First-principles data

According to r²SCAN+rVV10, K2HgReCl8 (potassium mercury rhenium chloride) [P2/m] has an average volume of potassium atoms by Bader partitioning of 21.3 Å^3, an average volume of mercury atoms by Bader partitioning of 23.9 Å^3, an average volume of rhenium atoms by Bader partitioning of 13.4 Å^3 and an average volume of chlorine atoms by Bader partitioning of 32.0 Å^3. According to DFT (r2SCAN), Cr2RuSe4 (chromium ruthenium selenide) [P-1] has an average volume of chromium atoms by Bader partitioning of 10.1 Å^3, an average volume of ruthenium atoms by Bader partitioning of 15.2 Å^3 and an average volume of selenium atoms by Bader partitioning of 27.3 Å^3. According to r²SCAN+U, MnGaF5 [C2/c] has an average volume of manganese atoms by Bader partitioning of 10.1 Å^3, an average volume of gallium atoms by Bader partitioning of 6.4 Å^3 and an average volume of fluorine atoms by Bader partitioning of 14.6 Å^3. According to DFT (r2SCAN), BaMg2In4Al [R-3m] has an average volume of barium atoms by Bader partitioning of 31.3 Å^3, an average volume of magnesium atoms by Bader partitioning of 10.2 Å^3, an average volume of indium atoms by Bader partitioning of 36.7 Å^3 and an average volume of aluminum atoms by Bader partitioning of 19.6 Å^3. According to r²SCAN+U, Ba3Fe3O8 (barium iron oxide) [Amm2] has an average volume of barium atoms by Bader partitioning of 22.6 Å^3, an average volume of iron atoms by Bader partitioning of 8.7 Å^3 and an average volume of oxygen atoms by Bader partitioning of 13.3 Å^3. According to DFT (r2SCAN), BaSn3 [R-3m] has an average volume of barium atoms by Bader partitioning of 28.3 Å^3 and an average volume of tin atoms by Bader partitioning of 33.6 Å^3. At the r²SCAN+U level, HgNiCoF6 (mercury nickel cobalt fluoride) [P-31c] shows an average volume of mercury atoms by Bader partitioning of 18.4 Å^3, an average volume of nickel atoms by Bader partitioning of 8.8 Å^3, an average volume of cobalt atoms by Bader partitioning of 9.2 Å^3 and an average volume of fluorine atoms by Bader partitioning of 13.6 Å^3. At the DFT (r2SCAN) level, Nb4SnSiC2 [P-6m2] shows an average volume of niobium atoms by Bader partitioning of 13.4 Å^3, an average volume of tin atoms by Bader partitioning of 24.0 Å^3, an average volume of silicon atoms by Bader partitioning of 18.6 Å^3 and an average volume of carbon atoms by Bader partitioning of 11.6 Å^3.